Computed values

Compound; Case; Functional; Remark; Quadrupole coupling C_Q of ¹⁷O [MHz]; Field-gradient asymmetry η
amorphous InGaZnO4 (cooled at 270 K/ps); "O atom (bonded to 1 In, 1 Ga and 1 Zn; 3.92 Å from the defect) at an O vacancy holding one H (charge -1; as H on metal; the missing O was bonded to 2 In and 1 Ga; nearest metals Zn at 1.7 Å, In at 2.0 Å, In at 2.5 Å, Zn at 3.0 Å and Ga at 3.5 Å)"; r2SCAN; "such values missed their lab check; a learned potential made the glass; it may ionize in a larger cell; metals trap two of the electrons, and in HSE06 such forms are almost never as stable as charge +1"; 4.20; 0.37